[MACE-MPA-0 (machine-learned potential)] NaMg2AlSe3S (space group Cm, monoclinic): shear modulus (VRH average) = 12.51 GPa, isotropic Young's modulus in the Voigt–Reuss–Hill (VRH) scheme = 33.92 GPa, frequency of the highest optical mode at Γ in the computed cell = 389.6 cm^-1, ΔE_mix vs. I-42m NaMg2AlS4 and I-42m NaMg2AlSe4 = 5.649 meV atom⁻¹, ν_H = 0.355, longitudinal sound velocity v_l (polycrystalline) = 4.367 km s⁻¹
[SevenNet-l3i5 (machine-learned potential)] SrAcO2I (space group I4mm): shear modulus (VRH average) = 13.09 GPa, isotropic Young's modulus in the Voigt–Reuss–Hill (VRH) scheme = 35.51 GPa, elastic tensor component C11 = 97.65 GPa, elastic tensor component C12 = 31.05 GPa, elastic tensor component C13 = 19.90 GPa, elastic tensor component C33 = 53.92 GPa
[PET-MAD-S 1.6 (machine-learned potential)] Mg2Y6C (space group C2/m, monoclinic) (remark: doubtful): shear modulus (VRH average) = 25.39 GPa, isotropic Young's modulus in the Voigt–Reuss–Hill (VRH) scheme = 65.35 GPa, ν_H = 0.287, longitudinal sound velocity v_l (polycrystalline) = 4.605 km s⁻¹, transverse elastic wave velocity in the polycrystal = 2.518 km s⁻¹, Debye temperature from elastic constants = 277.4 K
[PET-OMat-S (machine-learned potential)] Hf2AlB6 (space group P6/mmm, hexagonal): shear modulus (VRH average) = 174.8 GPa, isotropic Young's modulus in the Voigt–Reuss–Hill (VRH) scheme = 410.6 GPa, elastic tensor component C11 = 502.3 GPa, elastic tensor component C12 = 77.67 GPa, elastic tensor component C13 = 97.34 GPa, elastic tensor component C33 = 358.0 GPa